Calculated properties

| compound | space group | system | method | remark | result |
|---|---|---|---|---|---|
| tetragonal Pb$_6$MgSe$_7$ | I4/mmm | - | PBEsol | - | E$_f$ -0.61 eV per atom |
| LaAsO4 | I41/amd | on the lattice of InAsO4 | HSE06 | - | computed bandgap 7.09 eV |
| orthorhombic RbKAuAs | Ama2 | at 3 GPa | r²SCAN | - | maximum first-shell bond length around gold 2.494 Å; volume change -10.30 % |
| orthorhombic manganese phosphide (MnP) | Cmcm | - | HSE06 | - | mean density of states in a window of roughly ±0.2 eV centred on E$_F$ 0.263 states/eV per atom; average electron speed at the Fermi level 2.105 10⁵ m/s |
| CaBi2O6 | P-31m | +1% biaxial strain in the (0001) plane | r²SCAN | - | volume 14.9 Å³ per atom |
| Li2TlAsSe4 | I-42m | - | HSE06 | doubtful | m$_h$* (harmonic average over directions) 0.460 m₀ |
| tetragonal Be$_2$SSe | P$\bar{4}$m2 | - | r²SCAN | - | lattice parameter a 3.547 Å; lattice constant c 5.013 Å; mass per unit volume 3.397 g/cm3; ⟨d$_{NN}$⟩ 2.153 Å; average distance between Be and its 4 nearest neighbours 2.172 Å |
| monoclinic ruthenium aluminide (RuAl) | P2/m | - | r²SCAN | - | average Ru-site bond length (12 nearest neighbors) 2.705 Å |
| K4ZnSb2 | R-3m | -2% biaxial strain in the (10-10) plane | r²SCAN | - | energy relative to the unstrained structure 3.548 meV atom⁻¹; avg. in-plane stress (+ = tension) -0.663 GPa |
| In2CO | I-42d | - | r²SCAN | - | E$_f$ -0.32 eV per atom |
| tetragonal Li$_2$MgHgBi$_2$ | P$\bar{4}$m2 | - | PBEsol | - | E$_f$ -0.30 eV per atom |
| monoclinic Si$_6$CSn$_2$Ge$_3$ | C2 | - | r²SCAN | - | average distance between Ge and its 4 nearest neighbours 2.424 Å; average distance between Sn and its 4 nearest neighbours 2.556 Å |